According to r²SCAN, AlMgB4 in Immm has an Al NQCC (absolute value) of 1.98 MHz, a highest Al NQR frequency of 0.534 MHz, a principal component of the electric field gradient at the boron site of 1.50 ×10²¹ V/m², an asymmetry parameter of the electric field gradient at B of 0.07, a B NQCC (absolute value) of 1.47 MHz and a highest B NQR frequency of 0.737 MHz.